According to LDA, Ba$_2$HfO$_{12}$Sc$_4$Zr in #6 has a conduction-band effective mass of 1.37 m0.

According to PBE, a neutral S vacancy in AgBiS2 in R-3m (28-atom cell, from the pure elements) has a defect formation enthalpy ΔH$_f$ of 1.4 eV.

According to r²SCAN, the (100) surface of MnSeO3 in Pnma (6.0 Å film) (remark: not the ground state) has an E$_{vac}$ − E$_{VBM}$ of 5.8 eV.

According to RPBE, an AuRb(110) slab in #221 (11.9 Å thin film) has an E$_{vac}$ − E$_{VBM}$ of 3.4 eV.

According to PBE, a fluorite-type NiSi$_2$(111) slab (12.6 Å thin film) has a surface energy γ of 1.0 J/m².

According to SevenNet-l3i5+D3(BJ) (machine-learned potential), YPb2TaO6 in Amm2 (remark: without LO-TO splitting) has an ω$_{max}$(Γ) of 766 cm-1.

According to r²SCAN+D3(BJ), a monoclinic HNaO(010) slab (5.1 Å thin film) (remark: doubtful: it includes the strain energy of another functional's geometry) has a surface energy γ of 0.7 J/m².

At the PET-OMAD-S (machine-learned potential) level, a CNNb$_2$(11-20) slab in #166 (6.3 Å thin film) shows a surface energy γ of 2.9 J/m².

According to revTPSS, a (0001)-cut slab of O$_2$Si (≈9 Å thick, O → Se substitution at the outermost O sites) has an E$_{vac}$ − E$_{VBM}$ of 6.6 eV.

At the SevenNet-l3i5 (machine-learned potential) level, Ca$_2$MgPdPt in #44 shows a lowest Γ-point phonon frequency excluding acoustic modes (imaginary reported as negative) of 72.97 cm-1.

At the r²SCAN+rVV10 level, a nanosheet of MoReS$_4$ in #8 (layer count 1) shows a near-Fermi-level density of states (DOS, window half-width ≈ 0.2 eV) of 0.482 states/eV per atom.

At the PBEsol+D3(BJ) level, ordered Cd$_{0.8}$Hg$_{0.2}$S in #160 shows a theoretical band gap E$_g$ of 0.6 eV.

At the PBEsol level, a neutral oxygen-site vacancy (site 4 of 8) in HfO$_8$Ti$_2$Zr in #6 (supercell of 24 atoms) shows an average outward relaxation of the first-neighbor shell around the defect of 0.040 Å and a displacement d$_{max}$ of the most displaced host atom of 0.204 Å.

According to PBE+D3(BJ), S$_2$W in #194 has a theoretical band gap E$_g$ of 0.9 eV. In experiments on it, the band gap is 1.35 eV (indirect, bulk).

At the rev-vdW-DF2 level, WReS₄ in C2/m shows a volume of 18 A^3/atom.

At the PBEsol level, a NiPd(001) slab in #12 (4.3 Å thin film) shows a net magnetization of 0.5 μB/atom.